Computed values

compound	space group	method	result
Ba8NiAu2	C2/m, monoclinic	r²SCAN+rVV10	exfoliation energy 37.3 meV/Å²; exfoliation energy 235 meV/atom; layer states at Fermi level 0.68 per eV per atom; layer work function 2.44 eV; layer thickness between outermost nuclei 5.12 Å
CdC10N2H8I2	Cmmm, orthorhombic	r²SCAN+rVV10	exfoliation energy 15.4 meV/Å²; exfoliation energy 33 meV/atom; layer ionisation energy 5.05 eV
SrLaIr	P3m1, trigonal	r²SCAN+rVV10	exfoliation energy 44.3 meV/Å²; exfoliation energy 228 meV/atom; exfoliation energy from a better stacking 46.1 meV/Å²; layer states at Fermi level 0.74 per eV per atom; layer step in vacuum level 0.31 eV
MnGeCl4	C2/m, monoclinic	r²SCAN+U+rVV10	exfoliation energy 12.1 meV/Å²; exfoliation energy 50 meV/atom; layer ionisation energy 7.03 eV; layer electron affinity 3.51 eV
PdPoCl2	P21/m	r²SCAN+rVV10	exfoliation energy 21.8 meV/Å²; exfoliation energy 72 meV/atom; layer ionisation energy 7.24 eV
Ca2P2S6	R-3	r²SCAN+rVV10	exfoliation energy 13.4 meV/Å²; exfoliation energy 49 meV/atom; layer ionisation energy 7.13 eV; layer electron affinity 3.91 eV; layer thickness between outermost nuclei 3.33 Å
TiSnSe3	P2_1/m, monoclinic	r²SCAN+rVV10	exfoliation energy 18.9 meV/Å²; exfoliation energy 50 meV/atom; exfoliation energy from a better stacking 19.9 meV/Å²; layer states at Fermi level 0.17 per eV per atom; layer band overlap 0.42 eV
lithium fluorosulfonate	C2/m, monoclinic	r²SCAN+rVV10	exfoliation energy 15.0 meV/Å²; exfoliation energy 39 meV/atom; layer ionisation energy 8.44 eV; layer electron affinity 1.37 eV; layer thickness between outermost nuclei 5.88 Å